Simulation summary

| Crystal | Space group | Case | Functional | Remark | CH4 dissociated-state energy with the fragments next to each other (r2SCAN meta-GGA) [eV] |
|---|---|---|---|---|---|
| La4NiRu2Si(001) | Pm | - | r2SCAN | on the second side of (001), C next to La, H to Ru | -0.57 |
| La3NiAlS7(10-10) | P63 | - | r2SCAN | on (10−10), C next to La and Ni, H to S | 0.86 |
| Co18Ni14IrCu7(0001) | R3m | - | r2SCAN | on the IrCu3 side of (0001), C next to Ir, H to Cu and Ir | 0.05 |
| LaTh(001) | P4/mmm | - | r2SCAN | on the La side of (001), C next to La, H to La and Th | -0.56 |
| AcNiGe | I41md | (112) surface | r2SCAN | on the Ni side of (112), nearest to Ni | -0.04 |
| SrO(11-218) | P-3m1 | - | r2SCAN | on (1 1 −2 18), C next to Sr, H to O | -0.12 |
| Mo16Ru19Ir18Zn27(100) | Amm2 | - | r2SCAN | on the first side of (100), nearest to Ru | 0.19 |
| TiTa6V12WS38 | P1 | (011) surface | r2SCAN | on the first side of (011), C next to V, H to S | 1.30 |
| LiY2Ru(101) | P4/mbm | - | r2SCAN | on (101), C next to Y, H to Ru and Y | -0.97 |
| YIr4B4(100) | P42/n | - | r2SCAN | on (100), nearest to Ir and Y | 0.26 |
| Ni2IrPt2Cu9Ga2(21-2) | P2/m | - | r2SCAN | on (21−2), C next to Ir, H to Cu and Ir | -0.26 |
| PrRhGe2(111) | Cmcm | - | r2SCAN | on (111), nearest to Rh | 0.71 |
| Rh5Ru2O12 | P-1 | (001) surface | r2SCAN | on (001), next to Ru | 0.46 |
| Zr3Ni3Sb4 | I-43d | (110) surface | r2SCAN | on (110), nearest to Ni and Zr | -0.15 |
| In2AsP(110) | I-42d | - | r2SCAN | on (110), nearest to In and P | 0.28 |
| CaAl2O4(130) | Cmcm | - | r2SCAN | on (130), C next to Al, H to O | 0.75 |
| NdIrIn(11-21) | P-62m | - | r2SCAN | on the IrIn side of (11−21), C next to Ir, H to Ir and Nd | 0.03 |
| LaMgAl3C2N2 | C2/m | (201) surface | r2SCAN | on (201), C next to La, H to N | -0.05 |
| MnRh3GaSi(11-20) | P3m1 | - | r2SCAN | on (11−20), nearest to Rh | -0.02 |
| Hf2Nb3Al2Si2(101) | Pnma | - | r2SCAN | on (101), C next to Hf and Nb, H to Al and Nb | -0.82 |
| Sr4TiO6(11-20) | R-3c | - | r2SCAN | on (11−20), C next to Sr, H to O | 0.40 |
| Ag2CdSiSe3S(010) | Cm | - | r2SCAN | on (010), C next to Ag and Cd, H to Se | 0.97 |
| Li3IrPd4Cd4In4 | Fm-3m | (110) surface | r2SCAN | on the LiIrPd2Cd2In2 side of (110), next to Ir | -0.07 |
| Ce3Ni3Sb4(110) | I-43d | - | r2SCAN | on (110), next to Ce and Ni | 0.25 |